[RPBE//rev-vdW-DF2] the reaction HCOOH* → COOH* + H* on Mo(110) precovered with 2.3 (Cp) per nm², 1.75 nm² cell (remark: any barrier to entering the layer is left out): energy of the transition state relative to the gas-phase reactant = -0.14 eV
[r2SCAN+rVV10] single Al adatom on hydroxylated α-Al2O3(0001), with 15.3 bridging OH per nm², no reaction with the surface (remark: this method missed its lab check): binding energy against the free atom (positive if bound) = 1.32 eV
[r²SCAN] InP (space group F-43m), (110)[001] shear loading, all other σij = 0: volume change (at 1.4% shear strain) = 0.0 %, volume change (at 3.5% shear strain) = 0.0 %, volume change (at 7% shear strain) = -0.1 %, volume change (at 10.5% shear strain) = -0.1 %, volume change (at 14% shear strain) = -0.2 %, volume change (at 17.5% shear strain) = -0.3 %
[transition-state theory on optB88-vdW//r2SCAN+rVV10] methylated amorphous SiO2 with 2.8 Si-CH3/nm² and 1.4 OH/nm² (model of SiOCH), reaction O-H* + Ru(EtCp)2 → O-Ru(EtCp)* + EtCpH (Ru(EtCp)2 = bis(ethylcyclopentadienyl)ruthenium) at a full inhibitor layer of (dimethylamino)dimethyl(octyl)silane (bound by SiMe2(nOct)(NMe2) + H* → SiC10H23* + C2H7N; 0.7 per nm²), surface cell area 1.45 nm², p = 10 Pa (remark: not checked against measurements; one patch of a glass that a learned potential made; the slab may have a lower form; with estimated vibrations): Arrhenius activation energy of the reaction from the adsorbed state (250 °C) = 2.00 eV, log10 of the rate constant of the reaction from the adsorbed state in s⁻¹ (250 °C) = -6.1, log10 of the reverse rate constant in s⁻¹ (250 °C) = 7.0, Arrhenius activation energy of desorption of the gaseous product (250 °C) = 1.72 eV, log10 of the rate constant of desorption of the gaseous product in s⁻¹ (250 °C) = 2.6, log10 of the reaction probability per collision (250 °C) = -20.9
[r2SCAN+rVV10] initially bare bixbyite In2O3(111), after replacing 3.4 O per nm² by S, 1.78 nm² cell: mean Bader charge (added S bonded to 3 In) = -0.90 e, mean S-In bond length (added S bonded to 3 In) = 2.519 Å
[RPBE//rev-vdW-DF2] decomposition of surface-bound Co(CH2CHCH2)(CO)2 to surface-bound Co(CH2CHCH2)(CO) and CO on silicon-terminated CoSi2(111) (remark: no saddle, as the path falls straight to the products): energy of the proposed path's top above the adsorbed reactant = 0.26 eV
[r²SCAN] HfAg (space group P4/nmm), after r2SCAN structural relaxation: ballistic conductance per area (across the (001) plane) = 0.425 ×10¹⁵ S/m², ballistic conductance per area (across the (100) plane) = 0.596 ×10¹⁵ S/m², ballistic conductance per area (across the (110) plane) = 0.569 ×10¹⁵ S/m², ballistic conductance per area (across the (101) plane) = 0.572 ×10¹⁵ S/m², ballistic conductance per area (across the (111) plane) = 0.562 ×10¹⁵ S/m²
[PBE0-D3(BJ)] gaseous Co(guan)3, guan: N,N'-diisopropyl-2-dimethylamidoguanidinato: dipole moment = 0.40 D, HOMO energy = -5.15 eV, theoretical HOMO-LUMO gap = 4.89 eV, zero-point energy = 2294.8 kJ/mol, standard entropy at 298 K = 1059 J/(mol K), harmonic wavenumber of the strongest infrared band = 1582 cm-1
[transition-state theory on r2SCAN+rVV10] dimerized Si(100)-(2×1) surface saturated with one H atom per dimer atom, reaction Si-H* + Hf(NMe2)4 → Si-Hf(NMe2)3* + HNMe2 (Hf(NMe2)4 = tetrakis(dimethylamido)hafnium) at a full inhibitor layer of butylphosphonic acid (bound by BuPO3H2 + H* → PC4H10O3* + H2; 5.1 per nm²), less one molecule per cell,, surface cell area 1.18 nm², p = 10 Pa (remark: not checked against measurements; a structure isn't fully relaxed; a surface atom is drawn up, over an unknown barrier; from a constrained structure, not a true saddle; its electronic state is in doubt; other bonds change too; the final products' energy is unknown; with estimated vibrations): log10 of the net rate per site in s⁻¹, ignoring competing reactions (150 °C) = -84.4, log10 of the net rate per site in s⁻¹, ignoring competing reactions (250 °C) = -69.4, log10 of the net rate per site in s⁻¹, ignoring competing reactions (350 °C) = -59.2
[r2SCAN+rVV10] Re adatom on free-standing 1H-MoSe2 monolayer with a Mo monovacancy (remark: this method missed its lab check; a second code binds it more weakly): binding energy (at its deepest site, against the free atom, positive if bound) = 12.15 eV
[r²SCAN] In-Ga-Zn oxide (amorphous, 2:2:1 metal atomic ratio), In atom (bonded to 6 O; to 5 O without the defect; 2.57 Å from the defect) at interstitial H (charge -1; as a hydroxyl; nearest metals Ga at 2.4 Å, In at 2.6 Å, In at 2.7 Å, In at 3.2 Å and In at 3.2 Å) (remark: not checked against measurements; a learned potential made the glass; metals trap two of the electrons, and in HSE06 such forms are almost never as stable as charge +1; includes a lasting rearrangement of the glass; without the cell's charged background, about 0.2 eV higher per unit of positive charge; with the core hole its sign may differ): initial-state In 1s binding-energy shift (relative to its element's mean in the defect-free film) = 0.52 eV, initial-state In 1s binding-energy shift (relative to the same atom without the defect) = 0.19 eV
[r²SCAN] amorphous In-Ga oxide (In:Ga = 3:1), O atom (bonded to 3 In and 1 Ga; 2.87 Å from the defect) at interstitial H (charge -1; as H on metal; nearest metals Ga at 1.7 Å, In at 1.7 Å, Ga at 2.6 Å, In at 2.9 Å and In at 3.4 Å) (remark: such values missed their lab check; a learned potential made the glass; usually not the lowest form at this charge; includes a lasting rearrangement of the glass): quadrupole coupling C_Q of ¹⁷O = 3.57 MHz, field-gradient asymmetry η = 0.34
[scalar-relativistic Hartree-Fock] free pair of neutral arsenic and barium atoms, lowest state found, referenced to the free atoms (remark: not checked against measurements): interaction energy (2.2 Å apart) = 2.400 eV, interaction energy (2.4 Å apart) = 0.898 eV
[transition-state theory with Eckart tunneling on ωB97M-V//ωB97X-D3(BJ)] metathesis reaction VOCl3 + BH3 → VH(O)Cl2 + BH2Cl in the gas phase (remark: not checked against measurements; overstated, as the saddle lies below the reactants): log10 of the reaction probability per collision (100 °C, high-pressure limit) = -3.6, log10 of the reaction probability per collision (200 °C, high-pressure limit) = -3.8, log10 of the reaction probability per collision (300 °C, high-pressure limit) = -3.9, log10 of the reaction probability per collision (400 °C, high-pressure limit) = -4.0
[ωB97M-V//ωB97X-D3(BJ)] reactant complex (RC) for HF + Si(OCH3)(OSiH3)3 → Si(OH)(OSiH3)3 + CH3F in the gas phase, singlet; second reactant: a molecular model of a methoxy group; surface modeled: silica (remark: not checked against measurements): enthalpy at 298 K relative to the separated reactants = -33.7 kJ/mol
[PBE0-D3(BJ)//ωB97X-D3(BJ)] W⁺ + S + 2e⁻ channel of gas-phase WS electron ionization (remark: not checked against measurements; a ground state's spin is unsure): thermochemical threshold energy at 0 K = 12.54 eV
[harmonic transition-state theory on RPBE//rev-vdW-DF2] the reaction BCl3* → BCl2* + Cl* on Ru(0001): log10 of the forward rate constant in s⁻¹ (200 °C) = 12.2, log10 of the forward rate constant in s⁻¹ (300 °C) = 12.3, log10 of the forward rate constant in s⁻¹ (400 °C) = 12.4, log10 of the backward rate constant in s⁻¹ (300 °C, per site at unit coverages) = 4.7, log10 of the reaction probability per collision from the gas (300 °C) = -1.6
[transition-state theory on CCSD(T)//PBE0-D3(BJ)] gas-phase reaction B(NEt2)3 → BH(NEt2)2 + EtN=CHMe (remark: not checked against measurements): log10 of the high-pressure rate constant in s⁻¹ (200 °C) = -17.4, log10 of the high-pressure rate constant in s⁻¹ (300 °C) = -11.8, log10 of the high-pressure rate constant in s⁻¹ (400 °C) = -7.9
[PBE0-D3(BJ)//ωB97X-D3(BJ)] gas-phase dissociative ionization e⁻ + SiEtCl3 → SiCl3⁺ + C2H5 + 2 e⁻ (remark: not checked against measurements): thermochemical threshold energy at 0 K = 11.65 eV
[LDA] Ce-doped polar orthorhombic Hf0.5Zr0.5O2 (Pca2₁) with Ce on 12.5% of cation sites, single-domain (001) epitaxial film at -2% in-plane biaxial strain, single Hf14Zr14Ce4O64 SQS, 1 ∥ long axis, 3 ∥ polarization defined relative to the fluorite phase (remark: not checked against measurements): piezoelectric constant e33 = -1.05 C/m², piezoelectric constant e31 = -0.32 C/m², piezoelectric constant e32 = -1.47 C/m², piezoelectric constant e15 = 0.13 C/m², piezoelectric constant e24 = 0.89 C/m²
[r2SCAN+rVV10] Cr(CO)6 adsorbed on the clean Cu(111) surface, adsorbed as the whole molecule, 1.14 per square nanometre (remark: at best metastable, as a reacted form is lower in r2SCAN+rVV10): shortest nonbonded distance from adsorbate O to surface Cu = 2.99 Å
[ωB97M-V/C-PCM//B3LYP-D4 with no outer waters and a literature proton hydration energy] the aqueous equilibrium [ZrF2(OH)2(H2O)2] ⇌ [ZrF2(OH)3(H2O)]⁻ + H⁺ (remark: the same calculation in ωB97M-V/SMD missed its lab check): pKa at 25 °C = 7.0
[PBEsol on rescaled r2SCAN geometries] RhAl (space group Pm-3m), free-standing [110] NW (diameter 0.98 nm), 24 atoms/cell, cell formula Al12Rh12: density of states at the Fermi level = 0.350 states/(eV atom)
[a collision-limit estimate on CCSD(T)//PBE0-D3(BJ)] gas-phase reaction YCp3(NCMe) → YCp3 + MeCN, NCMe: acetonitrile (remark: not checked against measurements): log10 of an upper bound on the high-pressure rate constant in s⁻¹ (200 °C) = 10.2, log10 of an upper bound on the high-pressure rate constant in s⁻¹ (300 °C) = 11.5, log10 of an upper bound on the high-pressure rate constant in s⁻¹ (400 °C) = 12.4
[r2SCAN+rVV10] polar orthorhombic (Pca21) ZrO2 with Gd on 6.25% of the cation sites and compensating vacancies on 1.56% of the O sites, stress-free, one quasi-random Zr30Gd2O63 cell (remark: not checked against measurements): mean optical permittivity = 4.98
[r2SCAN+rVV10] AlMe2Cl adsorbed on bare Pt(111), coverage 0.94 per nm², intact (remark: partly dissociated, with a bond stretched by over 18%): net Bader charge on the adsorbate = 1.22 e, work function change on adsorption = -0.50 eV
[optB88-vdW//rev-vdW-DF2] splitting of surface-bound AlH(Me-amd) into AlH and Me-amd adsorbates on the (111) face of nickel, Me-amd: N,N'-dimethylacetamidinate (remark: the same calculation in rev-vdW-DF2 missed its lab check): activation barrier from the adsorbed reactant = 0.39 eV
[rev-vdW-DF2] β-Si3N4(0001) with 6.0 Cl and 6.0 NH per nm², band of the N-H stretch of weakly hydrogen-bonded NH bonded to two Si (9 modes per cell), 1.5 nm² cell (remark: such values missed their lab check in r2SCAN+rVV10): harmonic wavenumber (intensity-weighted mean) = 3406 cm-1
[PBEsol on HSE06 geometries] all-amorphous ZrO2-on-Al2O3 stack, O vacancy (charge 0; 3.1 Å into the amorphous Al2O3 from the interface; nearest its centre are Al at 1.4 Å, Al at 1.6 Å and O at 2.4 Å) in a stack (remark: atoms' shifts narrowly missed their lab check; one small model of the interface; includes a wider rearrangement of the stack): initial-state O 1s binding-energy shift caused by the defect (one atom 2.6 Å from the defect's centre, the higher in value of 2 sorts there) = 0.13 eV, initial-state O 1s binding-energy shift caused by the defect (one atom 2.7 Å from the defect's centre) = -0.11 eV, initial-state Al 2p binding-energy shift caused by the defect (one atom 2.8 Å from the defect's centre) = -0.17 eV, initial-state O 1s binding-energy shift caused by the defect (one atom 2.9 Å from the defect's centre) = -0.04 eV, initial-state O 1s binding-energy shift caused by the defect (one atom 3.0 Å from the defect's centre) = -0.99 eV, initial-state O 1s binding-energy shift caused by the defect (one atom 3.1 Å from the defect's centre) = 0.08 eV
[r2SCAN + Boltzmann transport with a constant mean free path] LaAuBi2 (space group P4/nmm), after r2SCAN structural relaxation (remark: not checked against measurements; without dispersion, so weakly bound layers or chains may lie too far apart): transverse orbital magnetoresistance Δρ/ρ (averaged over three axes, with field times mean free path at 100 T nm) = 3.3 %, transverse orbital magnetoresistance Δρ/ρ (averaged over three axes, with field times mean free path at 1000 T nm) = 83 %, longitudinal orbital magnetoresistance Δρ/ρ (averaged over three axes, with field times mean free path at 100 T nm) = 1.5 %, longitudinal orbital magnetoresistance Δρ/ρ (averaged over three axes, with field times mean free path at 1000 T nm) = 23 %
[HSE] tetragonal (P42/nmc) HfO2 with Sc on 12.5% of the cation sites and compensating vacancies on 3.12% of the O sites, stress-free, one quasi-random Hf28Sc4O62 cell (remark: not checked against measurements; the tetragonal cell is distorted, and is tetragonal only on average): mean optical permittivity = 4.37
[PW6B95-D3(BJ)//ωB97X-D3(BJ)] gas-phase silylation Rh(acac)(cod) + Si2H6 → Rh(SiH3)(cod) + SiH3OC(CH3)(CHC(CH3)(O)), acac: acetylacetonate, cod: 1,5-cyclooctadiene (remark: not checked against measurements): reaction enthalpy at 298 K = 95.8 kJ/mol